Simulation summary

1. β-Si3N4(0001) slab capped with 6.0 NH2/nm² and 6.0 NH/nm², etch step (*N)2(*NH)TiF + HF(g) + H2O(g) → (*N)2TiF2···*NH2 + H2O(g) (HF adding across the Ti-N back bond (to *NH), with H2O as the proton's relay; Ti in place of the reacting Si atom), supercell cross-section 1.50 nm²: HSE06-D3(BJ)//r2SCAN+rVV10 with a CCSD(T) cluster correction (remark: r2SCAN+rVV10 missed its lab check on barriers; a lower path may exist) activation energy Ea with respect to the adsorbed reactant state 1.15 eV
2. bare anatase TiO2(001), etch step CH3F(g) → CH3 (on 1 O) + F (on 1 Ti), with the surface's Ti-O parted (CH3F breaking its C-F bond), 1.28 nm² cell: rev-vdW-DF2//r2SCAN+rVV10 (remark: not checked against measurements; a higher saddle may lie on the way; the saddle covers only a later part of the step; the surface is metastable, as it has a lower form) energy barrier from the adsorbed state 1.15 eV, apparent activation barrier relative to the separated reactants 0.60 eV
3. hydroxylated monoclinic HfO2 (-111) with terminal OH, bridging OH and H2O densities of 2.3, 2.3 and 2.3 nm⁻² respectively, reaction O-H* + AlMe3 → O-AlMe2* + CH4 (first ligand exchange), periodic surface cell, 1.31 nm²: r2SCAN+rVV10 (remark: this method missed its lab check on barriers; other bonds change too) energy barrier measured from the adsorbed state 0.52 eV
4. (2×2) GaAs(100) capped by As dimers, one H per dimer, etch step *Ga + *AsH + HF(g) + HF(g) → *Ga-F + *AsH-H + HF(g) (HF splitting its H-F bond over Ga and AsH, with a second HF as the proton's relay), 1.28 nm^2 surface supercell: ωB97M-V//r2SCAN+rVV10 (remark: not checked against measurements) energy barrier from the adsorbed state 1.14 eV, apparent activation barrier relative to the separated reactants 0.37 eV, reverse reaction barrier with an intermediate as the initial state 1.14 eV